{"formula": "Ir", "sg": "Fm3̄m", "case": "freestanding 0.68 nm (110) film, 5 atomic layers thick, top surface covered by an ordered hydrogen overlayer at 9.5 atoms nm⁻², T = 300 K, current ∥ [001]", "xc": "r²SCAN", "remark": "not checked against measurements; magnetic here, unlike the bulk, perhaps spuriously; functionals differ widely on its moments", "G_ball/W [G₀/nm]": 9.83, "conductance per unit cross-section in the ballistic limit [×10¹⁵ S/m²]": 1.12, "(G_bal/A)/(G_bal/A)_bulk": 0.553, "conductivity normalised by its bulk value at the same constant τ": 0.246, "percentage of ballistic conductance carried by majority-spin electrons [%]": 49, "ballistic conductance relative to the clean film along the same crystal direction": 0.861}
{"formula": "α-quartz SiO₂(0001) with 9.7 OH per nm², all in geminal Si(OH)2 pairs", "case": "etch step (*O)2Si(OH)2 + HF(g) + H2O(g) → (*O)SiF(OH)2 + *OH + H2O(g) (HF breaking the Si-O back bond, with H2O as the proton's relay), 1.44 nm² supercell", "xc": "ωB97M-V//r²SCAN+rVV10 with a CCSD(T) cluster correction", "remark": "not checked against measurements; a better way to the gas may need less", "E_des(product) [eV]": 0.55}
{"formula": "beta-Si₃N₄", "case": "Sb_Si, total magnetic moment 1 μB for q = 0 and 0 μB for q = -1, metastable configuration at q = 0", "xc": "HISS", "remark": "it has rearranged away from the named sites; one charge is never the lowest (negative U); such barriers missed their lab check, and real ones can be far lower", "Marcus hole-capture barrier, q = -1 [eV]": 0.38}
{"formula": "hydrogen-terminated Si(111) surface with one H atom bonded to each topmost Si", "case": "reaction Si-H* + BCl3 → Si-BCl2* + HCl (ligand exchange on a hydrogen-ended surface), cell area 1.15 nm²", "xc": "r²SCAN+rVV10", "remark": "not checked against measurements", "E_a (from the adsorbed state) [eV]": 1.57, "energy of the transition state with respect to the infinitely separated reactants [eV]": 1.33, "ΔE‡_rev (adsorbed products → TS) [eV]": 0.85, "overall energy barrier including desorption (largest rise from any state to a subsequent one) [eV]": 1.57}
{"formula": "hydroxyl-terminated α-Al₂O₃(0001) at a bridging OH coverage of 15.3 nm⁻²", "case": "surface Al atom (bonded to 5 O; 1.4 Å below the adsorbate-free surface's top heavy atom) beside intact adsorbed PF5, 0.73 nm⁻² coverage", "xc": "r²SCAN+rVV10", "remark": "at best metastable, as a reacted form is lower; a bond of the surface opens", "smallest bonded Al–O distance [Å]": 1.79, "largest bond length d(Al–O) [Å]": 1.90}
{"formula": "gaseous SiH(NH2)3", "case": "name: triaminosilane", "xc": "binary-encounter-Bethe (BEB) theory on Hartree-Fock orbitals with an ωB97M-V threshold", "remark": "not checked against measurements", "total electron-impact ionization cross section at 70 eV [Å²]": 10.9, "total electron-impact ionization cross section at 100 eV [Å²]": 10.7, "total electron-impact ionization cross section at 200 eV [Å²]": 8.52, "total electron-impact ionization cross section at 500 eV [Å²]": 5.02, "total electron-impact ionization cross section at 1000 eV [Å²]": 3.04}
{"formula": "reaction Ru(CH2CHCHCH2)(PhEt)* → Ru(cyclo[C(CHCH3)CHCHCHCHCH])(CH2CHCHCH2)* + H* on Ru(0001) precovered with 10.1 H per nm²", "case": "1.59 nm² cell, PhEt: ethylbenzene", "xc": "rev-vdW-DF2", "remark": "this method missed its lab check on clean surfaces' barriers; the search may have missed a lower arrangement of the layer", "forward barrier E_a,fwd, referenced to the adsorbed reactant [eV]": 0.46, "E_TS relative to the gas-phase reactant [eV]": -2.38, "transition-state energy relative to that on the clean surface, both referenced to the gas phase [eV]": 0.55}
{"formula": "AlY", "sg": "Pm3̄m", "case": "structure optimized with r2SCAN", "xc": "r²SCAN + SOC", "Fermi velocity averaged over the Fermi surface [×10⁵ m/s]": 6.64}
{"formula": "electron-impact cracking of TiF₃(NH₂) gas to TiF₂(NH₂)⁺ + F + 2e⁻", "xc": "r²SCAN-D4//ωB97X-D3(BJ)", "remark": "not checked against measurements", "thermochemical onset at 0 K [eV]": 13.90}
{"formula": "elementary step H₂O(ads) + I(ads) → HI(ads) + OH(ads) on θ-CuAl₂(001) with Al termination", "xc": "harmonic transition-state theory on rev-vdW-DF2", "remark": "this method missed its lab check on barriers", "log10 k_fwd (s⁻¹ per site, unit coverages) at 200 °C": 6.2, "log10 k_fwd (s⁻¹ per site, unit coverages) at 300 °C": 7.3, "log10 k_fwd (s⁻¹ per site, unit coverages) at 400 °C": 8.0, "log10 of the site-normalized backward rate constant in s⁻¹ at unit coverages, 300 °C": 10.4}
{"formula": "N on O's site in amorphous In-Zn oxide (In:Zn = 5:1)", "case": "at an O site originally bonded to Zn at 2.07 Å, In at 2.16 Å, In at 2.19 Å, In at 2.33 Å", "xc": "r²SCAN", "remark": "a learned potential made the glass; not checked against measurements, and a related check on crystals missed; a single hole may be bound too weakly; one site in one model; includes a lasting rearrangement of the glass", "donor level (0/+1) below E_c [eV]": -0.07, "donor level (0/+1) above E_v [eV]": 1.02}
{"formula": "pristine W(110)", "case": "reaction Mo(cht)(CO)3 → C10H7MoO3* + H* (by C-H scission; Mo(cht)(CO)3 = tricarbonyl(cycloheptatriene)molybdenum) at a full inhibitor layer of acetylacetone (enol) (bound by Hacac → C5H7O2* + ½ H2; 2.7 per nm²), surface cell area 1.48 nm²", "xc": "rev-vdW-DF2//r²SCAN+rVV10", "remark": "not checked against measurements; a product has no bond to the surface, and might desorb", "E(adsorbed products) − E(separated reactants) [eV]": -0.10}
{"formula": "formation of the PdI⁺/I⁻ ion pair in electron collisions with free PdI₂ molecules", "xc": "B2GP-PLYP-D3(BJ)//ωB97X-D3(BJ)", "remark": "not checked against measurements; a ground state's spin is unsure", "thermochemical onset at 0 K [eV]": 7.65}
{"formula": "a free-standing (210) film of 7 cation layers cut from antipolar orthorhombic (Pbca) HfO2", "case": "indexed on a 10.0 × 5.2 × 5.0 Å cell, bare", "xc": "r²SCAN+rVV10", "remark": "not checked against measurements", "mean cation q_Bader (cation layer 7 from the higher-E_vac face) [e]": 2.57}
{"formula": "gaseous MoOS", "case": "name: oxosulfidomolybdenum", "xc": "PBE0-D3(BJ)//ωB97X-D3(BJ)", "remark": "the singlet is spin-contaminated, so the true gap is probably about twice this", "electronic energy of the singlet state with respect to the triplet state [eV]": 0.26}
{"formula": "gaseous ReO(NH2)⁻", "case": "anion of: amidooxorhenium", "xc": "ωB97M-V//ωB97X-D3(BJ)", "remark": "a ground state's spin is unsure", "spin multiplicity of the ground state": 2}